Simulation summary

## breaking of the Si-Ge bond in a cluster model of SiGe, SiH(GeH<sub>3</sub>)(OH)-GeH<sub>3</sub>, on reaction with HF in the aqueous phase, explicit solvation by 3 further H2O, 1 mol dm⁻³ etchant, by an associative mechanism
ωB97M-V/C-PCM//B3LYP-D4 results
remark: this method missed its lab check; ωB97M-V's barriers for Ge and SiGe are far above those from measured etch rates
overall free-energy barrier ΔG‡ (25 °C, largest climb from the reactants or any earlier minimum): 79.8 kJ mol⁻¹
lg(k/s⁻¹) per bond from Eyring theory at 25 °C and c(etchant) = 1 mol/L: -1.2

## the gas-phase dissociation Mo(SiMe3)F5 → Mo(SiMe3)F4 + F
B2GP-PLYP-D3(BJ)//ωB97X-D3(BJ) results
remark: not checked against measurements; the neutral has a lower form
energy required to break the bond at T = 0 K: 3.61 eV

## Ta(HBr)NBr<sub>3</sub> adsorbed on the N termination of epsilon-TaN(10-11)
rev-vdW-DF2 results
remark: this method missed its lab check; some starts fell apart, so it may be short-lived
formation energy w.r.t. Ta(s) + HBr(g) + NH<sub>3</sub>(g) + H<sub>2</sub>(g): -7.33 eV

## CN* on N-precovered Ru(0001), 3.9 N nm⁻², slab cell with a surface area of 1.02 nm²
r2SCAN+rVV10//rev-vdW-DF2 results
remark: the same calculation in rev-vdW-DF2 missed its lab check on clean surfaces; the search may have missed a lower arrangement of the layer
formation energy relative to CH<sub>4</sub>(g), NH<sub>3</sub>(g) and H<sub>2</sub>(g): 2.41 eV
weakening of adsorption relative to the clean surface (positive if weaker): 0.59 eV

## vacuum-separated HfO<sub>2</sub> (100) slab containing 7 cation planes and constructed from the antipolar orthorhombic structure (space group Pbca), indexed with a = 10.0 Å, b = 5.2 Å, c = 5.0 Å, no adsorbates
r2SCAN+rVV10 results
remark: the same calculation in HSE06 missed its lab check; the k-mesh can miss a band edge
ionisation potential from the bulk valence band maximum at the higher-vacuum-level face: 7.95 eV
bulk-based ionization potential (IP) of the surface with lower E<sub>vac</sub>: 7.73 eV

## aqueous complexation of [Fe(H<sub>2</sub>O)<sub>6</sub>]³⁺ with the dianion C<sub>4</sub>H<sub>4</sub>O<sub>6</sub>²⁻ yielding [Fe(C<sub>4</sub>H<sub>4</sub>O<sub>6</sub>)(H<sub>2</sub>O)<sub>4</sub>]⁺ plus 2 H<sub>2</sub>O, ligand, in any protonation state: L-tartrate
r2SCAN-D4/SMD//B3LYP-D4 with no outer waters results
remark: the same calculation in ωB97M-V/SMD missed its lab check; the method's mean absolute error on like measurements is 8.8 log units
log10 K<sub>assoc</sub> at T = 25 °C: 26.2

## gas-phase reaction Co(acac)3 → Co(acac)2 + acac, acac: acetylacetonato
a collision-limit estimate on r2SCAN-D4//PBE0-D3(BJ) results
remark: not checked against measurements; the functionals disagree widely
log10(k∞,max/s⁻¹) at 200 °C: -4.1
log10(k∞,max/s⁻¹) at 300 °C: 0.7
log10(k∞,max/s⁻¹) at 400 °C: 4.1

## the reaction N2H4* → 2 NH2* on Mo(110) precovered with 10.7 F per nm², 1.12 nm² cell
rev-vdW-DF2 results
remark: this method missed its lab check on clean surfaces' barriers; the layer has a lower arrangement that the search missed; any barrier to entering the layer is left out
apparent activation energy relative to the gas-phase reactant: -1.48 eV

## Si–O bond cleavage in Si(OH)<sub>2</sub>F-OSi(OH)<sub>3</sub> (a cluster model of SiO<sub>2</sub>) by OH⁻ in aqueous solution, explicit solvation by 4 further H2O, 1 mol dm⁻³ etchant, by an associative mechanism
ωB97M-V/SMD//B3LYP-D4 results
remark: this method missed its lab check
overall free-energy barrier ΔG‡ (25 °C, largest climb from the reactants or any earlier minimum): 35.9 kJ mol⁻¹
lg(k/s⁻¹) per bond from Eyring theory at 25 °C and c(etchant) = 1 mol/L: 6.5

## CHNH dissociation into CH and NH on the Si-terminated (011) surface of PtSi (lattice axes b < a < c)
harmonic transition-state theory on r2SCAN+rVV10//rev-vdW-DF2 results
remark: the same calculation in rev-vdW-DF2 missed its lab check on barriers
base-10 logarithm of the forward reaction rate constant in s⁻¹ at 200 °C: -10.4
base-10 logarithm of the forward reaction rate constant in s⁻¹ at 300 °C: -6.3
base-10 logarithm of the forward reaction rate constant in s⁻¹ at 400 °C: -3.4

## diamond cubic Si (Fd-3m), interstitial Mn, charge 0, spin 3/2, about C3v symmetry, nucleus: Si with 4 Si at 2.36 to 2.42 Å and 1 Mn at 2.70 Å, 2.7 Å from the atom with the most spin, mean of 3 alike
DD-PBE0 on HSE06 geometries results
remark: the isotropic part lacks core polarization
Fermi-contact hyperfine coupling a for silicon-29: -2.57 MHz
b(²⁹Si) (A∥ = a + 2b): -1.71 MHz

## gaseous TaCl5(SMe2), name: pentachloro(dimethyl sulfide)tantalum
B2GP-PLYP-D3(BJ)//ωB97X-D3(BJ) results
remark: not checked against measurements
ionization energy without geometry relaxation: 10.00 eV
electron affinity (vertical): 1.89 eV
EA (adiabatic): 2.22 eV
vertical photodetachment energy of the anion: 2.49 eV

## substitutional Ag on the Mo site at the (112)[1-10] symmetric tilt grain boundary of C11b MoSi<sub>2</sub>, 2.44 solute atoms/nm²
r2SCAN + Landauer transport results
remark: this method missed its lab check on pure metals' clean boundaries; the functionals differ widely on the added resistance; may not be converged; sensitive to the cell, as the crystal has few channels
change in specific resistance relative to the clean grain boundary: -3 fΩ m²
ASR (area-specific resistance): 11.9 fΩ m²
R̄: 60.7 %
conductance per area from the Landauer formula: 0.05108 ×10¹⁵ S/m²

## polar Pca2₁ ZrO<sub>2</sub> containing Y on 6.25% of cation sites together with compensating O-site vacancies on 1.56% of O sites, (111) film, +1% epitaxial strain, one Zr<sub>30</sub>Y<sub>2</sub>O<sub>63</sub> SQS supercell
HSE06 on r2SCAN+rVV10 geometries results
remark: not checked against measurements
computed electronic band gap (counting any defect levels): 4.87 eV

## amorphous SiO<sub>2</sub> with 4.1×10¹⁴ OH/cm², reaction O-H* + Mo(cht)(CO)3 → O-Mo(CO)3(cht·H)* (Mo(cht)(CO)3 = tricarbonyl(cycloheptatriene)molybdenum) at a full inhibitor layer of acetic acid (bound by AcOH + OH* → C2H3O2* + H2O; 3.4 per nm²), 1.45 nm² supercell, gas pressure 10 Pa
transition-state theory on ωB97M-V//r2SCAN+rVV10 results
remark: not checked against measurements; one patch of a glass that a learned potential made; the slab has a lower form; with estimated vibrations
base-10 logarithm of the unimolecular rate constant from the adsorbed state in s⁻¹ at 250 °C: -5.3

## wurtzite GaN with Sc on 41.7% of the cation sites, (0001) film at -3% biaxial strain, one quasi-random Ga28Sc20N48 cell
LDA results
remark: not checked against measurements
piezoelectric coupling coefficient k<sub>t</sub>^2: 2.9 %